Sn2Pt2SSe7 (P1) | HSE06 hybrid DFT | computed maximum gap around the Fermi energy 1.072 eV | computed energy separation between the highest filled and lowest empty states 1.072 eV
tetragonal LaAg3Al (#107), germanium atom occupying an aluminum lattice site, 1 in every 5 substituted | HSE06 hybrid DFT | ΔE_sub -0.56 eV
tetragonal GeTe2(110) slab (#122), 8.2 Å thick film | r2SCAN meta-GGA (remark: doubtful: it includes the strain energy of another functional's geometry) | surface formation energy 0.47 J m-2
tetragonal PdCu4Au2 (#115) | SevenNet-l3i5 (machine-learned potential) | average volume per atom 15.5 Å³/atom
monoclinic MgLa2Co2(100) slab (#12), 8.7 Å thick film | PET-OMat-S (machine-learned potential) | surface formation energy 0.73 J m-2
monoclinic ScBiS3 (#11), antimony atom occupying a sulfur lattice site (next to 3 Bi), 1 in every 24 substituted | AM05 | total spin magnetic moment of the cell 0.998 μ_B | maximum local spin moment 0.267 μ_B
monoclinic Ni5Ge(100) slab (#12), 11.0 Å thick film | GGA-PBEsol | surface formation energy 2.54 J m-2
trigonal NbSnS3Se (#156), arsenic atom occupying a sulfur lattice site (site 6 of 6), 1 in every 18 substituted | r2SCAN+D3(BJ) | ΔE_sub 1.53 eV
tetragonal NbIr (#123), lutetium atom occupying a niobium lattice site, 25% Lu doping | SCAN | density of states within about 0.4 eV of the Fermi energy 0.785 states/eV per atom
rhombohedral CoCu(10-11) slab (#166), 4.3 Å thick film | GGA-PBEsol | work function Φ 4.83 eV
orthorhombic V5Mo (#65) | HSE06 hybrid DFT | computed band-gap energy 0.00 eV
orthorhombic Ti2ZnGe3(010) slab (#38), 7.3 Å thick film | DFT-LDA (remark: doubtful: the cells may differ in a second way, such as a distortion that only some of them made, so their differences needn't come from the stated change) | density of states within about 0.2 eV of the Fermi energy 0.733 states/eV per atom